LuIrSi [Pnma], r2SCAN structure, axes b < a < c
functional: r2SCAN meta-GGA
⟨vF⟩: 3.92 ×10⁵ m/s

MoCp(CO)2(NO) adsorbed on Mo(110) precovered with 9.1 NH per nm², 1.75 nm² cell
functional: rev-vdW-DF2
remark: this method missed its lab check on clean surfaces; an adsorbed state may be short-lived; it may split as it lands
change in adsorption energy relative to the clean surface (positive = weaker binding): 0.96 eV

nitrogen vacancy near the Si₃N₄/Si(001) interface, 2.4 Å from interface 1 in a-Si₃N₄, coordinated by 3 Si
functional: HSE06 hybrid DFT
remark: one site in one model
net spin magnetic moment in charge state +1: 0.00 μB
shortest Si-Si distance across the vacancy in charge state +1: 2.33 angstrom

amorphous In-Ga-Zn oxide (In:Ga:Zn = 2:1:2), O atom (neighbours In at 2.07 Å (which has 5 O), Zn at 2.08 Å (4 O), In at 2.17 Å (5 O); 2.79 Å from the defect) at an O vacancy holding one H (charge +1; as H on metal; the missing O was bonded to 3 In and 1 Ga; nearest metals Ga at 1.9 Å, In at 2.2 Å, In at 2.4 Å, In at 2.5 Å and Ga at 3.4 Å)
functional: LAK ΔSCF on r²SCAN geometries
remark: not checked against measurements; a learned potential made the glass; without the cell's charged background, about 0.2 eV higher per unit of positive charge
ΔEB(O 1s) with respect to the pristine-film O average: -0.45 eV

GeF(OH)₂ + F⁻ channel of DEA to gaseous GeF₂(OH)₂
functional: PBE0-D3(BJ)//ωB97X-D3(BJ)
remark: not checked against measurements
thermochemical threshold at 0 K: 2.00 eV

rock salt Al0.75Sc0.25N with P on 8.33% of the anion sites, no applied stress, one SQS realization with cell contents Al₃₆Sc₁₂P₄N₄₄
functional: r2SCAN meta-GGA
remark: not checked against measurements
unit-cell parameter a: 4.305 angstrom

amorphous multicomponent oxide with In, Ga and Zn cations in a mole ratio of 1:2:1, Ga atom (neighbours O at 1.88, 1.89 and 1.91 Å; nearest metal Zn at 2.82 Å; 1.59 Å from the defect) with the most spin in its sphere at an O vacancy (charge +1; the missing O was bonded to 1 In and 2 Ga; nearest metals Ga at 1.6 Å, Ga at 2.8 Å, In at 2.8 Å, In at 2.9 Å and Zn at 3.2 Å)
functional: r2SCAN meta-GGA
remark: a learned potential made the glass; this form is never the stable one in HSE06
s-projected atomic spin population (PAW sphere): 0.163 electrons
p-projected spin density integrated over the atomic PAW sphere: 0.128 electrons
d spin density integrated over the atom's PAW sphere: -0.002 electrons

silicon (100) surface in the 2×1 reconstruction with one hydrogen atom at each end of every dimer, etch step (*O)2(*SiH)SiF + HF(g) + H2O(g) → (*O)(*SiH)SiF2 + *OH + H2O(g) (HF breaking the Si-O back bond, with H2O as the proton's relay; O inserted in two of its back bonds), 1.18 nm² supercell
functional: rev-vdW-DF2//r²SCAN+rVV10
remark: r2SCAN+rVV10 missed its lab check on barriers
intrinsic activation barrier (referenced to the adsorbed reactants): 0.69 eV
saddle-point energy relative to the separated-reactant asymptote: -0.14 eV
reverse activation energy relative to the adsorbed products: 0.73 eV